Simulation summary

Within r2SCAN+rVV10, melt-quenched amorphous Hf0.6W0.4O2.4 (remark: a learned potential made the glass; the cells have voids; this method failed its lab check; its conductivities tend to be low) is found to have a κAF at 600 K of 0.663 W m⁻¹ K⁻¹.

amorphous In60Zn27Ga13 oxide was studied in r2SCAN+rVV10 (remark: a learned potential made the glass; this method failed its lab check; its conductivities tend to be low), where its κAF at 100 K equals 0.447 W m⁻¹ K⁻¹, its κAF at 150 K equals 0.580 W m⁻¹ K⁻¹, its κAF at 200 K equals 0.670 W m⁻¹ K⁻¹, its κAF at 250 K equals 0.731 W m⁻¹ K⁻¹, its κAF at 400 K equals 0.823 W m⁻¹ K⁻¹ and its κAF at 500 K equals 0.849 W m⁻¹ K⁻¹.

melt-quenched amorphous Si-H-N (26 at.% H and 17 at.% N, balance Si, ρ = 2.455 g/cm³) was studied in r2SCAN+rVV10 (remark: a learned potential made the glass; this method failed its lab check; its conductivities tend to be low), where its κAF at 100 K equals 0.386 W m⁻¹ K⁻¹, its κAF at 150 K equals 0.522 W m⁻¹ K⁻¹, its κAF at 200 K equals 0.608 W m⁻¹ K⁻¹, its κAF at 250 K equals 0.665 W m⁻¹ K⁻¹, its κAF at 400 K equals 0.750 W m⁻¹ K⁻¹ and its κAF at 500 K equals 0.776 W m⁻¹ K⁻¹.

Within r2SCAN+rVV10, melt-quenched amorphous Hf0.69Al0.18Ti0.13O1.91 (remark: a learned potential made the glass; this method failed its lab check; its conductivities tend to be low) is found to have a κAF at 100 K of 0.387 W m⁻¹ K⁻¹, a κAF at 150 K of 0.554 W m⁻¹ K⁻¹, a κAF at 200 K of 0.687 W m⁻¹ K⁻¹, a κAF at 250 K of 0.786 W m⁻¹ K⁻¹, a κAF at 400 K of 0.952 W m⁻¹ K⁻¹ and a κAF at 500 K of 1.00 W m⁻¹ K⁻¹.

Within r2SCAN+rVV10, melt-quenched amorphous Ge0.39Si0.11S0.5 (remark: a learned potential made the glass; this method failed its lab check; its conductivities tend to be low) is found to have a κAF at 100 K of 0.197 W m⁻¹ K⁻¹, a κAF at 150 K of 0.220 W m⁻¹ K⁻¹, a κAF at 200 K of 0.231 W m⁻¹ K⁻¹, a κAF at 250 K of 0.236 W m⁻¹ K⁻¹, a κAF at 400 K of 0.244 W m⁻¹ K⁻¹ and a κAF at 500 K of 0.246 W m⁻¹ K⁻¹.

melt-quenched amorphous Sn0.64In0.17Si0.1W0.09O2.005 was studied in r2SCAN+rVV10 (remark: a learned potential made the glass; this method failed its lab check; its conductivities tend to be low), where its κAF at 100 K equals 0.395 W m⁻¹ K⁻¹, its κAF at 150 K equals 0.522 W m⁻¹ K⁻¹, its κAF at 200 K equals 0.609 W m⁻¹ K⁻¹, its κAF at 250 K equals 0.669 W m⁻¹ K⁻¹, its κAF at 400 K equals 0.765 W m⁻¹ K⁻¹ and its κAF at 500 K equals 0.795 W m⁻¹ K⁻¹.

Within r2SCAN+rVV10, amorphous Ge31Sb22Se47 (remark: a learned potential made the glass; this method failed its lab check; its conductivities tend to be low) is found to have a κAF at 600 K of 0.175 W m⁻¹ K⁻¹.

Within r2SCAN+rVV10, melt-quenched amorphous Ga0.29In0.29Si0.29Zn0.13O1.58 (remark: a learned potential made the glass; this method failed its lab check; its conductivities tend to be low) is found to have a κAF at 100 K of 0.401 W m⁻¹ K⁻¹, a κAF at 150 K of 0.520 W m⁻¹ K⁻¹, a κAF at 200 K of 0.597 W m⁻¹ K⁻¹, a κAF at 250 K of 0.649 W m⁻¹ K⁻¹, a κAF at 400 K of 0.735 W m⁻¹ K⁻¹ and a κAF at 500 K of 0.763 W m⁻¹ K⁻¹.

Within r2SCAN+rVV10, melt-quenched amorphous In0.56Si0.25Sn0.11Zn0.08O1.64 (remark: a learned potential made the glass; this method failed its lab check; its conductivities tend to be low) is found to have a κAF at 600 K of 0.728 W m⁻¹ K⁻¹.

Within r2SCAN+rVV10, melt-quenched amorphous Si0.83Li0.17O1.745 (remark: a learned potential made the glass; this method failed its lab check; its conductivities tend to be low) is found to have a κAF at 600 K of 1.14 W m⁻¹ K⁻¹.

Within r2SCAN+rVV10, melt-quenched amorphous Ti0.56Ta0.37Lu0.07O2.15 (remark: a learned potential made the glass; this method failed its lab check; its conductivities tend to be low) is found to have a κAF at 100 K of 0.391 W m⁻¹ K⁻¹, a κAF at 150 K of 0.554 W m⁻¹ K⁻¹, a κAF at 200 K of 0.676 W m⁻¹ K⁻¹, a κAF at 250 K of 0.766 W m⁻¹ K⁻¹, a κAF at 400 K of 0.918 W m⁻¹ K⁻¹ and a κAF at 500 K of 0.968 W m⁻¹ K⁻¹.

Within r2SCAN+rVV10, melt-quenched amorphous In0.85Ge0.15O1.575 (remark: a learned potential made the glass; this method failed its lab check; its conductivities tend to be low) is found to have a κAF at 600 K of 0.830 W m⁻¹ K⁻¹.